When the neutral V_O defect (next to 1 Al) in In2GaAlO6 (space group P-6m2, #187) (30-atom cell, from the pure elements) is calculated with PBE, the formation energy E<sub>f</sub> is 4.44 eV.
When the V<sub>Hg</sub>[0] defect in HgS<sub>4</sub>Zn<sub>3</sub> (space group P-4m2) (+1.2% biaxial strain in the (001) plane of the ordered structure, 32-atom supercell) is calculated with PBEsol+D3(BJ) (remark: doubtful), the total magnetic moment per cell is 0.396 μB and the largest local magnetic moment (spin contribution) is 0.042 μB.